Simulation summary

HfMoGe (space group Pnma) | BLYP | N(E) within ~0.4 eV of EF: 0.497 states/eV per atom
orthorhombic SnHgAg2Se2Te2 (space group No. 42) | LAK | N(E) within ~0.4 eV of EF: 0.106 states/eV per atom
Sc6Si2Te3Se (space group C2) | DFT (PBEsol) (remark: doubtful: it relaxed to a cell whose proportions differ from the given one's by over 8%) | N(E) within ~0.4 eV of EF: 0.394 states/eV per atom | G_VRH: 45.95 GPa | polycrystalline Young's modulus (Hill): 114.5 GPa | highest Gamma-point phonon wavenumber of the calculated cell: 350.2 cm^-1 | excess enthalpy over a mechanical mixture of Immm Sc3SiSe2 and Immm Sc3SiTe2: 11.47 meV atom⁻¹ | Voigt-Reuss-Hill Poisson ratio ν_VRH: 0.246
Ca3AgIn2 (space group P4/mmm) | HSE06 hybrid DFT | N(E) within ~0.4 eV of EF: 0.445 states/eV per atom
In2NAs (space group P3m1) | GAM | N(E) within ~0.4 eV of EF: 0.140 states/eV per atom
tetragonal CoZn6MnN2 (space group No. 139) | TM (remark: doubtful) | N(E) within ~0.4 eV of EF: 0.453 states/eV per atom | spin polarization ratio near the Fermi energy: 13.51 % | maximum spin magnetic moment on a single atom: 2.553 Bohr magnetons
Hf6MoWCo4 (space group I4/mmm) | BEEF-vdW | N(E) within ~0.4 eV of EF: 0.884 states/eV per atom | G_VRH: 59.00 GPa | polycrystalline Young's modulus (Hill): 157.9 GPa | C11: 257.1 GPa | C12: 131.2 GPa | C13: 105.7 GPa
Ta2Fe2MoNi (space group C2/m) | HSE06 hybrid DFT | N(E) within ~0.4 eV of EF: 0.559 states/eV per atom | spin polarization ratio near the Fermi energy: 4.15 % | maximum spin magnetic moment on a single atom: 3.204 Bohr magnetons
orthorhombic La2Zn2GeIn (space group No. 38) | DFT (PBEsol) | N(E) within ~0.4 eV of EF: 0.660 states/eV per atom | highest Gamma-point phonon wavenumber of the calculated cell: 207.7 cm^-1
orthorhombic Y4Te3Se5 (space group No. 42) | r2SCAN+SOC | N(E) within ~0.4 eV of EF: 0.155 states/eV per atom
cubic NbTaBa2O6 (space group No. 225) | TPSS | N(E) within ~0.4 eV of EF: 0.266 states/eV per atom
ZrNiGe (space group Pnma) | SCAN | N(E) within ~0.4 eV of EF: 0.435 states/eV per atom
Ti8Fe2ZnCd (space group I4/mmm) | r2SCAN meta-GGA | N(E) within ~0.4 eV of EF: 0.704 states/eV per atom | highest Gamma-point phonon wavenumber of the calculated cell: 344.2 cm^-1 | excess enthalpy over a mechanical mixture of P4/mmm Ti4FeZn and P4/mmm Ti4FeCd: 11.32 meV atom⁻¹
rhombohedral Nb3TaS8 (space group No. 160) | HSE06+D3(BJ) | N(E) within ~0.4 eV of EF: 0.442 states/eV per atom
trigonal Co9TiTa2 (space group No. 164), ε_biax = -3% in the (0001) plane | DFT (PBEsol) | N(E) within ~0.4 eV of EF: 1.120 states/eV per atom | E_strain: 41.07 meV atom⁻¹ | mean biaxial stress (tension positive): -20.65 GPa
cubic La4Se3O (space group No. 221) | r2SCAN meta-GGA | N(E) within ~0.4 eV of EF: 0.549 states/eV per atom
monoclinic AuAg2Pd6Mg3 (space group No. 12) | AM05 | N(E) within ~0.4 eV of EF: 0.405 states/eV per atom
tetragonal W4La2SiGe3C2 (space group No. 107), uniaxial strain ∥ [110]: -1.6% | revTPSS | N(E) within ~0.4 eV of EF: 0.454 states/eV per atom
tetragonal VNb3Co4 (space group No. 139) | r2SCAN meta-GGA | N(E) within ~0.4 eV of EF: 1.089 states/eV per atom | highest Gamma-point phonon wavenumber of the calculated cell: 292.8 cm^-1 | excess enthalpy over a mechanical mixture of P4/mmm CoV and P4/mmm CoNb: 29.63 meV atom⁻¹
rhombohedral Au2Nb3Hf3 (space group No. 155) | DFT (PBEsol) | N(E) within ~0.4 eV of EF: 0.703 states/eV per atom | G_VRH: 83.45 GPa | polycrystalline Young's modulus (Hill): 215.2 GPa | highest Gamma-point phonon wavenumber of the calculated cell: 272.0 cm^-1 | excess enthalpy over a mechanical mixture of Pm-3n Nb3Au and Pm-3n Hf3Au: -47.77 meV atom⁻¹ | Voigt-Reuss-Hill Poisson ratio ν_VRH: 0.290
LiCa4P3N6 (space group Im-3m), on the lattice of LiCa4B3N6 | HSE06 hybrid DFT | N(E) within ~0.4 eV of EF: 0.228 states/eV per atom
hexagonal GaAuZr (space group No. 187) | v2-sregTM | N(E) within ~0.4 eV of EF: 0.369 states/eV per atom
CoPt2Cu3 (space group Cmcm) | SOGGA | N(E) within ~0.4 eV of EF: 0.886 states/eV per atom | spin polarization ratio near the Fermi energy: -42.91 % | maximum spin magnetic moment on a single atom: 1.445 Bohr magnetons | excess enthalpy over a mechanical mixture of P63/mmc CoCu and P63/mmc PtCu: 20.78 meV atom⁻¹
IrRuO4 (space group Cmmm), 1 + 1 superlattice | HISS | N(E) within ~0.4 eV of EF: 0.277 states/eV per atom
monoclinic Al3In3As3N2Sb (space group No. 8) | optB88-vdW | N(E) within ~0.4 eV of EF: 0.076 states/eV per atom
orthorhombic PtCuPd4Fe2 (space group No. 65) | HSE06 hybrid DFT | N(E) within ~0.4 eV of EF: 0.354 states/eV per atom | spin polarization ratio near the Fermi energy: -30.05 % | highest Gamma-point phonon wavenumber of the calculated cell: 236.6 cm^-1 | maximum spin magnetic moment on a single atom: 3.811 Bohr magnetons | excess enthalpy over a mechanical mixture of I4/mmm FePd2Cu and I4/mmm FePd2Pt: 1.690 meV atom⁻¹
orthorhombic Ga5InCa4Si2 (space group No. 44) | DFT (PBEsol) | N(E) within ~0.4 eV of EF: 0.399 states/eV per atom
rhombohedral Mg3CaGe8 (space group No. 166) | AM05 | N(E) within ~0.4 eV of EF: 0.238 states/eV per atom
trigonal Re3TiS6Te2 (space group No. 156) | DFT-LDA | N(E) within ~0.4 eV of EF: 0.661 states/eV per atom | maximum spin magnetic moment on a single atom: 0.000 Bohr magnetons
tetragonal Pt3Pd5Si4 (space group No. 121) | vdW-DF-cx | N(E) within ~0.4 eV of EF: 0.374 states/eV per atom
Ta4Nb4NiPd3 (space group I4mm), at 6 GPa | r2SCAN meta-GGA | N(E) within ~0.4 eV of EF: 0.729 states/eV per atom
orthorhombic Sn3AlTa2 (space group No. 42) | DFT-LDA | N(E) within ~0.4 eV of EF: 0.540 states/eV per atom